Computed values

Task: estimate the HSEsol result for Mo3VS4Te4 (space group Imm2, orthorhombic).
Answer: density of states within about 0.4 eV of the Fermi level 0.275 states/eV per atom

Q: What does DFT (r2SCAN) give for a Ga-on-Al substitution (3-fold site) in LaRhAl5 (space group P4/mmm, tetragonal) (substituted fraction x = 1/20)?
A: The density of states within about 0.4 eV of the Fermi level is 0.271 states/eV per atom.

Task: estimate the DFT-PBEsol result for Y3NiSn5 (space group P31m).
Answer: density of states within about 0.4 eV of the Fermi level 0.600 states/eV per atom

Q: What does rev-vdW-DF2 give for VMoRu (space group P4/nmm)?
A: The density of states within about 0.2 eV of the Fermi level is 0.753 states/eV per atom.

Task: estimate the hybrid DFT (HSE06) result for Ca2CdO3 (space group P-3m1).
Answer: theoretical smallest direct gap 4.145 eV

Task: estimate the rVV10 result for a nanosheet of CoC4N2H8O4 (space group C2/m, monoclinic) (1-layer slab).
Answer: largest spin moment on one atom 2.563 μB

Q: What does hybrid DFT (HSE06) give for a Ca-on-Eu substitution in cubic perovskite CsEuF3 (substituted fraction x = 1/8) (remark: doubtful: it includes the strain energy of another functional's geometry)?
A: The substitution energy is -0.50 eV.

Q: What does DFT (r2SCAN) give for a CoNi4Cu5(100) slab (space group C2/m, monoclinic) (6.2 Å thick layer)?
A: The density of states within about 0.2 eV of the Fermi level is 0.744 states/eV per atom, the spin polarisation near the Fermi level is -61.00 % and the largest spin moment on one atom is 2.094 μB.